Simulation summary

* Sc₃Ir₃Rh₃Al₂Ga (Imm2, No. 44): r²SCAN mean distance from Al to its 8 nearest neighbours 2.676 Å
* V-Mn-Al-Ga compound V₃Mn₆Al₂Ga (Immm, No. 71): r²SCAN (remark: doubtful) mean distance from Al to its 8 nearest neighbours 2.621 Å